Formula  Space group  Case  Theory  Remark  Surface formation energy [J/m²]  measured
α-V2O5  Pmmn  (100) surface, 8.8 Å film  r2SCAN  -  0.76  -
La5Ir2Zn5  C2/m  (100) facet, 11.5 Å film  r2SCAN+D3(BJ)-ATM  -  1.10  -
Ti2Mo2Rh  I4/mmm  (110) surface, 4.4 Å film  r2SCAN+SOC  doubtful: it includes the strain energy of another functional's geometry  2.52  -
Mo2IrNiGe2  P-4m2  (001) surface, 18.9 Å film  PBEsol  -  1.70  -
Rh2ZnIn5  P42/m  (001) surface, 7.1 Å film  HSE06  doubtful: it includes the strain energy of another functional's geometry  1.28  -
Ag3Cu  R-3m  (11-20) surface, 7.0 Å film  MS-B86bl  doubtful: it includes the strain energy of another functional's geometry  0.98  -
CoCu5Sn6  R-3  (11-20) facet, 7.0 Å film  LDA  doubtful: it includes the strain energy of another functional's geometry  1.11  -
PbClBr  Pnma  (110) surface, 3.9 Å film  HSE06  -  0.10  -
ordered Rb0.5K1.5NaAs  P3m1  (11-20) facet, 10.6 Å film  r2SCAN+rVV10  -  0.40  -
Ta3IrRh2  P4/mmm  (101) facet, 11.0 Å film  r2SCAN  -  2.79  -
YCu4Zn2  I4/mmm  (100) facet, 9.5 Å film  PET-OMAD-S (machine-learned potential)  -  1.61  -
In5S7  C2/m  (110) facet, 3.6 Å film  MS-B86bl  doubtful: it includes the strain energy of another functional's geometry  0.19  -
Sr2PtH6  Cmce  (110) facet, 10.2 Å film  rev-vdW-DF2  doubtful: it includes the strain energy of another functional's geometry  0.75  -
V2Fe  P-3m1  (11-20) surface, 8.1 Å film  r2SCAN  -  3.07  -
ZrNb3C3  R3m  (11-20) facet, 6.3 Å film  r2SCAN  -  2.95  -
KSnH  Ama2  (100) facet, 14.0 Å film  SCAN  doubtful: it includes the strain energy of another functional's geometry  0.46  -
stishovite (silicon dioxide)  P4_2/mnm  (101) facet, 9.0 Å film  r2SCAN+D3(BJ)  -  2.51  SiO2 (phase not stated): mean surface energy 0.287 J/m² (surface free energy in vacuo)
Ta3W2Mo  P3m1  (11-20) surface, 4.6 Å film  r2SCAN+SOC  doubtful: it includes the strain energy of another functional's geometry  2.99  -
MgNiIn  Pnma  (100) facet, 4.3 Å film  HSE06  doubtful: it includes the strain energy of another functional's geometry  1.03  -
ordered Mg0.25Hg0.75S0.75Se0.25  R3m  (11-20) facet, 6.3 Å film  r2SCAN  -  0.34  -
SrAg2Al2  P4/nmm  (110) surface, 6.6 Å film  r2SCAN+SOC  doubtful: it includes the strain energy of another functional's geometry  0.92  -
ordered Cs0.4Li0.6I  C2/m  (010) facet, 9.3 Å film  LDA  doubtful: it includes the strain energy of another functional's geometry  0.22  -
TiTa8  I4/mmm  (100) surface, 9.8 Å film  HSE06  doubtful: it includes the strain energy of another functional's geometry  2.57  -
Ti4SiC2As  P-6m2  (11-20) facet, 7.7 Å film  vdW-DF3-opt1  doubtful: it includes the strain energy of another functional's geometry  2.44  -